Computed values

wolframite-type magnesium wolframate(010) surface [P2/c, #13], against: Si; band alignment (HSE06, as a correction to r2SCAN+rVV10); CBO with respect to Si (HSE06) 1.17 eV; HSE06 hole injection barrier from silicon 2.56 eV; HSE06 carrier barrier min(ΔEc, ΔEv) from Si 1.17 eV